Calculated properties

- anti-PbCl2-type Rb2S, (0 1 0) surface: r²SCAN+rVV10 surface energy 0.36 J/m²
- Mg2CoTa2O8 in #15: r²SCAN density 6.91 g/cm³, energy above competing phases 40 meV/atom, cohesive energy 6.38 eV/atom
- Na5AsSe4Br2 in #38, gap: G0W0, wavelength: 589, thickness: 500: r²SCAN calculated Kane energy of the transition across the least direct gap 0.00 eV
- cubic BaZrO3: r²SCAN+rVV10 density 6.23 g/cm³, energy above competing phases -54 meV/atom, cohesive energy 7.02 eV/atom; vs expt.: density = 6.26 g/cm³ (cubic, theoretical density)
- MgZn3Te4 in #121: r²SCAN+rVV10 lattice thermal conductivity in its best direction at 300 K by the Boltzmann equation in r2SCAN 13.15 W/(m K), rise in the lattice thermal conductivity in r2SCAN with dispersion forces at 300 K with one isotope of each element 3.1 %
- GaCrSbO6 in #102: r²SCAN+U bulk modulus 230 GPa
- InGa4As5 in #44: r²SCAN+rVV10 bulk modulus 71 GPa
- NaMg4Sn2 in #136, (2 1 1) surface: r²SCAN work function 3.90 eV
- TaMo2O6 in #136: HSE06, of the electrons alone, at long wavelengths birefringence 0.028, refractive index 2.828
- BiMnVO5 in P-1: HSE06, on the structure from r²SCAN+U electronic permittivity 4.52
- Cu2CdSnTe2S2 in #5, temperature: 300, mass of: S, mass: 127.6: Boltzmann equation in the hybrid HSE06, with S's mass set to 127.6 share of the lattice thermal conductivity that is tunnelling between modes at 300 K by the Boltzmann equation in HSE06, with one element's mass changed 2.64 %, share of the heat-carrying phonons' scattering that is by four-phonon collisions at 300 K by the Boltzmann equation in HSE06, with one element's mass changed 14.7 %, free path beyond which half of the heat is carried at 300 K by the Boltzmann equation in HSE06, with one element's mass changed 76.3 nm, lattice thermal conductivity along a at 300 K by the Boltzmann equation in HSE06, with one element's mass changed 3.66 W/(m K), lattice thermal conductivity along b at 300 K by the Boltzmann equation in HSE06, with one element's mass changed 3.62 W/(m K), lattice thermal conductivity along c at 300 K by the Boltzmann equation in HSE06, with one element's mass changed 3.83 W/(m K)
- MgZn4Te5 in #82, gap: own, wavelength: 1550, thickness: 500: r²SCAN with independent particles and HSEsol's gap spread of the onset of absorption between polarisations 0.00 eV, absorption coefficient at 1550 nm 0.00 per μm, limiting solar efficiency of a film 500 nm thick 12.9 %, electronic permittivity by independent particles 7.02